DFT results

Compound, System, Theory, Result
intermediate in the aqueous cleavage of the Si-C bond of Si(OH)F2-CH3 (a cluster model of a low-k organosilicate) by HF, "3 further explicit waters, etchant at 1 mol/L, associative path; at this point: adduct", B3LYP-D4/C-PCM, d(Si–C) for the bond to the leaving group 1.853 Å
gaseous SiMe2F2, -, PBE0-D3(BJ), distance from the central Si to the ligand C atom 1.844 Å; distance from the central Si to the ligand F atom 1.597 Å; IAO atomic charge at the Si centre 1.73 e; net Bader charge on the Si center 3.10 e